DFT results

1. InAlTeO6 (P-31c): r2SCAN indium 5s occupation number per atom 0.5, In 5s-band center vs. VBM (occupied states) -5.10 eV, indium 5p occupation number per atom 0.7, In 5p-band center vs. VBM (occupied states) -3.49 eV, aluminum 3p occupation number per atom 0.6, Al 3p-band center vs. VBM (occupied states) -3.56 eV
2. Eu4OI6 (P6_3mc): r2SCAN+rVV10 europium 5d occupation number per atom 1.0, Eu 5d-band center vs. VBM (occupied states) -4.48 eV, europium 4f occupation number per atom 7.0, Eu 4f-band center vs. VBM (occupied states) -0.20 eV, oxygen 2p occupation number per atom 4.8, O 2p-band center vs. VBM (occupied states) -4.38 eV
3. V2MoB2 (P4/mbm): r2SCAN vanadium 3d occupation number per atom 3.8, barycentre of the filled part of the V 3d band referenced to the Fermi energy -2.60 eV, molybdenum 4d occupation number per atom 5.2, barycentre of the filled part of the Mo 4d band referenced to the Fermi energy -3.05 eV, boron 2p occupation number per atom 2.6, barycentre of the filled part of the B 2p band referenced to the Fermi energy -4.05 eV
4. Zr2N2S (P-3m1): r2SCAN zirconium 4d occupation number per atom 2.1, Zr 4d-band center vs. VBM (occupied states) -3.73 eV, nitrogen 2p occupation number per atom 4.1, N 2p-band center vs. VBM (occupied states) -3.21 eV, sulfur 3p occupation number per atom 4.8, S 3p-band center vs. VBM (occupied states) -3.02 eV
5. La2NiCuBi4 (P-4m2): r2SCAN+rVV10 lanthanum 5d occupation number per atom 2.3, lanthanum 4f occupation number per atom 0.2, barycentre of the filled part of the La 4f band referenced to the Fermi energy -1.50 eV, nickel 3d occupation number per atom 9.0, barycentre of the filled part of the Ni 3d band referenced to the Fermi energy -1.37 eV, copper 3d occupation number per atom 9.7
6. InGeNbO6 (P42nm): r2SCAN germanium 4p occupation number per atom 0.9, Ge 4p-band center vs. VBM (occupied states) -4.91 eV, niobium 4d occupation number per atom 2.5, Nb 4d-band center vs. VBM (occupied states) -4.04 eV, oxygen 2p occupation number per atom 4.9, O 2p-band center vs. VBM (occupied states) -2.75 eV
7. YCuSn3 (Pbcm): r2SCAN tin 5p occupation number per atom 2.7, barycentre of the filled part of the Sn 5p band referenced to the Fermi energy -2.69 eV
8. RhTaO4 (P2/c): r2SCAN rhodium 4d occupation number per atom 7.2, Rh 4d-band center vs. VBM (occupied states) -2.56 eV, tantalum 5d occupation number per atom 2.3, Ta 5d-band center vs. VBM (occupied states) -5.51 eV, oxygen 2p occupation number per atom 4.9, O 2p-band center vs. VBM (occupied states) -4.59 eV
9. Mg3CuSi2 (Pnma): r2SCAN copper 3d occupation number per atom 9.7, barycentre of the filled part of the Cu 3d band referenced to the Fermi energy -3.92 eV, silicon 3p occupation number per atom 4.0, barycentre of the filled part of the Si 3p band referenced to the Fermi energy -2.61 eV
10. NaNd2OsO6 (P2_1/c): r2SCAN neodymium 5d occupation number per atom 1.2, Nd 5d-band center vs. VBM (occupied states) -3.87 eV, osmium 5d occupation number per atom 5.2, Os 5d-band center vs. VBM (occupied states) -4.35 eV, oxygen 2p occupation number per atom 4.9, O 2p-band center vs. VBM (occupied states) -3.38 eV
11. Cs2Hg2SnCl4 (I4/mmm): r2SCAN+rVV10 tin 5p occupation number per atom 1.9, chlorine 3p occupation number per atom 5.7, barycentre of the filled part of the Cl 3p band referenced to the Fermi energy -3.67 eV
12. ScZn3 (Cmcm): r2SCAN scandium 3d occupation number per atom 2.2, barycentre of the filled part of the Sc 3d band referenced to the Fermi energy -1.56 eV, zinc 3d occupation number per atom 10, barycentre of the filled part of the Zn 3d band referenced to the Fermi energy -7.38 eV
13. cobalt aluminate spinel: r2SCAN+U cobalt 3d occupation number per atom 7.2, Co 3d-band center vs. VBM (occupied states) -2.28 eV, aluminum 3p occupation number per atom 0.7, Al 3p-band center vs. VBM (occupied states) -4.60 eV, oxygen 2p occupation number per atom 5.2, O 2p-band center vs. VBM (occupied states) -3.62 eV
14. Rb2BaMgBr6 (P2_1/c): r2SCAN+rVV10 rubidium 4p occupation number per atom 6.0, Rb 4p-band center vs. VBM (occupied states) -8.87 eV, barium 5p occupation number per atom 6.0, Ba 5p-band center vs. VBM (occupied states) -10.94 eV, bromine 4p occupation number per atom 5.8, Br 4p-band center vs. VBM (occupied states) -0.84 eV
15. RbTiIO6 (P312): r2SCAN rubidium 4p occupation number per atom 6.0, Rb 4p-band center vs. VBM (occupied states) -7.53 eV, titanium 3d occupation number per atom 1.9, Ti 3d-band center vs. VBM (occupied states) -2.54 eV, iodine 5p occupation number per atom 1.4, I 5p-band center vs. VBM (occupied states) -5.58 eV
16. CaSeO4 (P21/c): r2SCAN selenium 4p occupation number per atom 1.4, Se 4p-band center vs. VBM (occupied states) -5.08 eV, oxygen 2p occupation number per atom 5.0, O 2p-band center vs. VBM (occupied states) -1.93 eV